Calculated properties

compound, space group, theory, crystallographic density Dx [g/cm3], signed distance to the hull of all other phases (positive above) [meV per atom], cohesion energy [eV/atom], total DOS at the Fermi energy [per eV per atom]
Ru4Re3Lu12, P-6, DFT (r2SCAN), 12.33, 90, 5.54, 0.61